Computed values

We ran DFT (r2SCAN) on interstitial O near the interface of amorphous Al2O3 on amorphous In3GaZn2O8 (2.6 Å into the amorphous In3GaZn2O8 from interface 2, bonded to 1 O + 1 Zn at charge +1, bonded to 1 Ga + 1 In + 1 Zn at charge -2) (remark: one site in one model; a metastable level in HSE06; the glass itself may hold the carrier; its depth differs with its charge; the same calculation in HSE06 missed its lab check) and found that its transition level above valence band of amorphous In3GaZn2O8 (0/-1) is 0.44 eV and its transition level above valence band of amorphous In3GaZn2O8 (-1/-2) is 0.53 eV. When C_O with added H near the a-HfO2/a-In3GaZn2O8 interface (0.5 Å into the amorphous In3GaZn2O8 from interface 1) is calculated with HISS (remark: one site in one model; one charge is only metastable; the glass itself may hold the carrier; the passivant doesn't stay bonded at the defect; the defect moves or rebonds away from this site; includes a wider rearrangement of the stack; the same calculation in HSE06 missed its lab check), the transition level above valence band of amorphous In3GaZn2O8 (+7/+5) is 3.28 eV.